InLaPd2 (P6_3/mmc, No. 194) | DFT-r2SCAN | density of states within about 0.2 eV of the Fermi energy 0.498 states/eV per atom
AlAs3GaIn (11-20) (P3m1, No. 156), film thickness 6.2 Å | DFT-PBE | valence band maximum below the vacuum level 5.1 eV
GeSiZr (010) (Fdd2, No. 43), film thickness 9.1 Å | DFT-PBEsol (remark: doubtful: it includes the strain energy of another functional's geometry) | surface energy 1.8 J m⁻²
4H diamond (C) (P63/mmc), (0001) surface, 16.5 Å film, hydrogen-capped | DFT-r2SCAN | electron affinity χ 0.4 eV
Al5CuMoW (Cmmm, No. 65), neutral Cu-site vacancy, biaxially strained by +1.5% in the (110) plane (ordered-cell indices), supercell of 32 atoms, chemical potentials of the pure elements | DFT-PBE | formation enthalpy 1.5 eV
C6Si5Sn (P3m1, No. 156), Ga-for-Si substitution (site 1 of 5), 1 out of 15 | RPBE (remark: doubtful: it includes the strain energy of another functional's geometry) | substitution energy E_sub 2.0 eV
IrO8V3 (P2/m, No. 10) | DFT (LDA) | ΔHf -2.3 eV/atom
HfN (10-10) (P6_3/mmc, No. 194), film thickness 10.8 Å | SevenNet-0 (machine-learned potential) | surface energy 1.9 J m⁻²
Al5As2GaP4 (Cm, No. 8) | DFT-PBE | mass density 3.847 g/cm³ | avg. NN distance rNN 2.529 angstrom | length of lattice vector a 13.36 angstrom | b lattice parameter 3.641 angstrom | c lattice constant 8.767 angstrom | β (conventional cell) 104.4 °
ordered InSe0.5S0.5 (P-3m1, No. 164), two-dimensional crystal, 3 monolayers | PBE+D3 | calculated E_gap 1.0 eV
ordered Ta0.5Nb0.5C (11-20) (P-6m2, No. 187), film thickness 7.6 Å | PET-OMat-S (machine-learned potential) | surface energy 2.3 J m⁻²
B6Nd (110) (Pm-3m, No. 221), film thickness 5.8 Å | DFT-PBEsol | avg. NN distance rNN 1.853 angstrom | separation of the film's two opposite outermost atomic planes 4.639 angstrom | shortest nearest-neighbor distance 1.632 angstrom
HfO4Si (100) (Pmn2_1, No. 31), film thickness 8.9 Å | DFT-PBEsol | electron affinity χ 2.5 eV
alpha-quartz O2Si (0001) (P3_221, No. 154), film thickness 7.3 Å | DFT-r2SCAN | valence band maximum below the vacuum level 8.8 eV; vs measured: O2Si (amorphous): ionisation energy = 9.4 eV
zinc-blende GaAs (F-43m), (110) surface, 12.2 Å film | DFT-PBEsol (remark: doubtful: it includes the strain energy of another functional's geometry) | surface energy 0.7 J m⁻²; vs measured: surface energy = 0.76 J/m² (single crystal, (110) face, double cantilever beam)
As6Ga5In (Pmm2, No. 25), neutral Ga-site vacancy (site 1 of 3), 24-atom cell, chemical potentials of the pure elements | PBE+D3 (remark: doubtful: it includes the strain energy of another functional's geometry) | formation enthalpy 3.1 eV